r2SCAN meta-GGA gives cubic BaFeO3 [Pm-3m] an average DOS within approximately ±0.4 eV of the Fermi level of 0.166 states/eV per atom and a max. atomic spin moment m$_s$ of 3.354 μB.

r2SCAN meta-GGA predicts that a Hf$_{Ti}$ center in MgNTi$_3$ [R$\bar{3}$m] (substituted fraction x = 1/21) has a substitution energy of 0.27 eV.

DFT-LDA predicts that Al$_2$Fe$_3$ [Fdd2] has an average DOS within approximately ±0.2 eV of the Fermi level of 0.755 states/eV per atom, a degree of spin polarisation around E$_F$ of -41.06 % and a max. atomic spin moment m$_s$ of 2.210 μB.

HSE06 hybrid DFT predicts that a Li$_{Se}$ center (site 1 of 2) in γ-InSe (substituted fraction x = 1/14) (remark: doubtful) has a net magnetic moment of the simulation cell (spin only) of 0.250 μB and a max. atomic spin moment m$_s$ of 0.022 μB.

r2SCAN meta-GGA predicts that Ir$_2$Mo(100) [Pnma] (7.1 Å thick) has an average DOS within approximately ±0.2 eV of the Fermi level of 1.019 states/eV per atom.

r2SCAN+D3(BJ)-ATM predicts that a V$_{S}^{×}$ center (site 2 of 8) in Hf$_2$S$_8$TiZr [P3m1] (supercell size: 36 atoms) (remark: doubtful) has a net magnetic moment of the simulation cell (spin only) of 0.219 μB and a max. atomic spin moment m$_s$ of 0.032 μB.

r2SCAN+D3(BJ) predicts that a neutral H interstitial in MgGeP2O8 [C2/m] (48-atom cell, from the pure elements) has a defect formation enthalpy ΔH$_f$ of 2.10 eV.

PET-OMAD-S (machine-learned potential) gives Mg$_5$Zn(10$\bar{1}$0) [R32] (9.2 Å thick) a surface energy per unit area of 0.72 J m-2.